M06-SX gives LaPtI (P-3m1) (+2.25% biaxial strain in the (0001) plane) a calculated E<sub>g</sub>^dir of 1.449 eV.